Calculated properties

tetragonal Br₂Cl₄Cs₂Sn (100) (space group I4/mmm), d_slab = 3.8 Å | GGA-PBEsol | surface formation energy 0.11 J/m2
Fe2NiAs (space group I4/mmm), (100) surface, 3.5 Å film | GGA-PBEsol | surface formation energy 1.80 J/m2
tetragonal AcClO (100) (space group P4/nmm), d_slab = 8.4 Å | optPBE-vdW (remark: doubtful: it includes the strain energy of another functional's geometry) | surface formation energy 0.82 J/m2
trigonal Al₂AsSb (112̄0) (space group P3m1), d_slab = 10.4 Å | r²SCAN | surface formation energy 0.58 J/m2
rhombohedral Al₅P₂Sb₃ (112̄0) (space group R3m), d_slab = 6.2 Å | LDA (remark: doubtful: it includes the strain energy of another functional's geometry) | surface formation energy 0.77 J/m2
hexagonal AlCo₃ (112̄0) (space group P6̄m2), d_slab = 6.4 Å | r²SCAN (remark: doubtful: it includes the strain energy of another functional's geometry) | surface formation energy 2.04 J/m2
tetragonal Ni₂SbZr₂ (100) (space group P4/mbm), d_slab = 10.2 Å | MACE-MPA-0 (machine-learned potential) | surface formation energy 1.55 J/m2
monoclinic In₃Ni₇ (100) (space group C2/m), d_slab = 13.0 Å | PET-OMat-S (machine-learned potential) | surface formation energy 1.26 J/m2
TiV5 (space group C2/m), (110) surface, 14.5 Å film | PET-OMat-S (machine-learned potential) | surface formation energy 2.30 J/m2
Ga3Bi (space group P63/mmc), (0001) surface, 11.5 Å film | WC (remark: doubtful: it includes the strain energy of another functional's geometry) | surface formation energy 0.51 J/m2
monoclinic Cu₅Rh₂ (001) (space group C2/c), d_slab = 10.0 Å | LDA (remark: doubtful: it includes the strain energy of another functional's geometry) | surface formation energy 2.82 J/m2
WMo2O6 (space group P42/mnm), (001) surface, 16.2 Å film | HSE06 (remark: doubtful: it includes the strain energy of another functional's geometry) | surface formation energy 0.88 J/m2
BaPt4Si4 (space group I4/m), (100) surface, 4.2 Å film | r²SCAN | surface formation energy 1.18 J/m2
Fe2Co3Pd3 (space group P3m1), (11-20) surface, 6.6 Å film | SevenNet-0 (machine-learned potential) | surface formation energy 1.52 J/m2
tetragonal RbSbSr (100) (space group P4/nmm), d_slab = 11.2 Å | r²SCAN | surface formation energy 0.38 J/m2
hexagonal Ni₂RhSc₃Sn₃ (101̄0) (space group P6̄2m), d_slab = 12.6 Å | GGA-PBEsol | surface formation energy 1.67 J/m2
orthorhombic Ag₃SiTe₄ (110) (space group Pmn2₁), d_slab = 11.3 Å | HSE06 (remark: doubtful: it includes the strain energy of another functional's geometry) | surface formation energy 0.14 J/m2
CaLaCuTe3 (space group P21/m), (010) surface, 8.6 Å film | r²SCAN | surface formation energy 0.56 J/m2
monoclinic Ca₂N₅W₂ (001) (space group C2/m), d_slab = 11.4 Å | rMS-RPBEl (remark: doubtful: it includes the strain energy of another functional's geometry) | surface formation energy 0.62 J/m2
tetragonal Ta₈Ti (100) (space group I4/mmm), d_slab = 19.6 Å | PET-MAD-S 1.6 (machine-learned potential) | surface formation energy 2.81 J/m2
Mn2IrN (space group P-6m2), (11-20) surface, 11.9 Å film | GGA-PBEsol (remark: doubtful) | surface formation energy 3.24 J/m2
monoclinic Cu₄Y₃Zn₂ (010) (space group C2/m), d_slab = 8.5 Å | SevenNet-l3i5 (machine-learned potential) | surface formation energy 0.88 J/m2
NbNiSn (space group F-43m), (110) surface, 8.4 Å film | r2SCAN+rVV10 | surface formation energy 1.71 J/m2
BaZrF6 (space group Cmme), (110) surface, 15.8 Å film | HSE06 | surface formation energy 0.27 J/m2
rhombohedral BeCd₂S₄Zn (112̄0) (space group R3m), d_slab = 3.8 Å | HSE06 | surface formation energy 0.22 J/m2
tetragonal AlMo₄S₈ (001) (space group I4̄m2), d_slab = 9.7 Å | GGA-PBEsol | surface formation energy 0.52 J/m2
ceria (CeO₂) (space group Fm3̄m), (111) surface, d_slab = 9.3 Å | optB88-vdW (remark: doubtful: it includes the strain energy of another functional's geometry) | surface formation energy 0.86 J/m2; vs experiment: CeO2 (Fm-3m): mean surface energy 1.16 J/m² (surface enthalpy, anhydrous surface, averaged over facets, calorimetry on nanoparticles)
orthorhombic AlTi₃ (100) (space group Pmmn), d_slab = 9.2 Å | PET-OMat-S (machine-learned potential) | surface formation energy 1.70 J/m2
tetragonal SnTaTi (001) (space group I4/mmm), d_slab = 14.6 Å | r2SCAN+SOC (remark: doubtful: it includes the strain energy of another functional's geometry) | surface formation energy 0.90 J/m2
cubic HfInNiPt (110) (space group F4̄3m), d_slab = 6.8 Å | HSE06 (remark: doubtful: it includes the strain energy of another functional's geometry) | surface formation energy 1.52 J/m2
tetragonal AlAuTa₂ (110) (space group P4mm), d_slab = 10.1 Å | GGA-PBEsol | surface formation energy 2.06 J/m2
trigonal HfNW (112̄0) (space group P3m1), d_slab = 7.8 Å | PET-OMat-S (machine-learned potential) | surface formation energy 2.15 J/m2